Simulation summary

1. parallel bilayer of GaSe-type InTe in AbbA AbbA stacking, stacking sequence read from the bottom up, capital letters denote anions: r2SCAN+rVV10 (remark: not checked against measurements) ΔE vs. AbbA BccB stacking 97.21 meV per unit cell, interlayer distance between facing atomic planes 4.259 Å
2. bilayer of GaSe-type Ga2SSe (S-Ga-Ga-Se from the bottom) on GaS in AbbA CaaC stacking, anion positions in capital letters, lowest plane first, strained to remove the lattice mismatch: LDA (remark: not checked against measurements) ΔE vs. AbbA BccB stacking 0.34 meV per unit cell, interlayer distance between facing atomic planes 2.996 Å, Δφ (electrostatic potential in vacuum, above minus below) 231.2 mV, interlayer shear mode frequency in the rigid-layer approximation 16.6 cm⁻¹, layer-breathing phonon frequency with the layers treated as rigid 28.5 cm⁻¹
3. bilayer of GaSe-type GaInS2 (S-In-Ga-S from the bottom) on GaSe-type GaInS2 (S-Ga-In-S from the bottom) in AbbA AbbA stacking, stacking sequence read from the bottom up, capital letters denote anions: r2SCAN+rVV10 (remark: not checked against measurements) ΔE vs. AbbA BccB stacking 68.34 meV per unit cell, interlayer distance between facing atomic planes 3.722 Å
4. parallel bilayer of GaS with its upper layer shifted 1/6 of the cell's long diagonal from AbbA AbbA stacking, at -4% biaxial strain, sites lettered from the bottom, anions in capitals, AbbA BccB is at 1/3: r2SCAN+rVV10 (remark: not checked against measurements) ΔE vs. AbbA BccB stacking 32.54 meV per unit cell, interlayer distance between facing atomic planes 3.545 Å, Δφ (electrostatic potential in vacuum, above minus below) -1.6 mV
5. parallel bilayer of GaSe-type AlSe on GaSe in AbbA CaaC stacking, anion positions in capital letters, lowest plane first, strained to remove the lattice mismatch: optB86b-vdW (remark: not checked against measurements; sensitive to the choice of valence shells) ΔE vs. AbbA BccB stacking -0.49 meV per unit cell, interlayer distance between facing atomic planes 3.245 Å